Calculated properties

The reaction GeH4(g) + Cl* → GeH3* + HCl(g) (exchange with a surface group; the two bonds swap partners) at a surface Si atom on Cl-covered Si(111) (1.15 nm² cell) was studied in HSE06-D3(BJ)//r²SCAN+rVV10 with a CCSD(T) cluster correction (remark: not checked against measurements), where its pre-reaction adsorption energy (negative = energetically favorable) equals -0.16 eV, its net energy change from isolated reactants to isolated products equals 0.45 eV, its reaction energy ΔE from non-interacting reactants to adsorbed products, desorption not included equals 0.28 eV and its volatile by-product desorption energy equals 0.17 eV.
Within ωB97M-V//r²SCAN+rVV10, the reaction O-SiH(NMe2)2* + H2O2 → O-Si(NMe2)2(OH)* + H2O (oxidant's insertion; following O-H* + SiH(NMe2)3 → O-SiH(NMe2)2* + HNMe2; the grafted Si is bonded to one O of the surface) on low-cristobalite SiO2(101) with 4.9 single silanol groups per square nanometre (1.63 nm² cell) (remark: not checked against measurements) is found to have a ΔE_ads before reaction (negative if bound) of -0.74 eV, an E(separated products) − E(separated reactants) of -4.71 eV, an energy change from the separated reactants to the separated products, at the energetically preferred site found of -4.82 eV, a product-complex energy relative to the separated reactants (products adsorbed, not yet desorbed) of -5.38 eV and an energy of desorption of the gaseous product of 0.67 eV.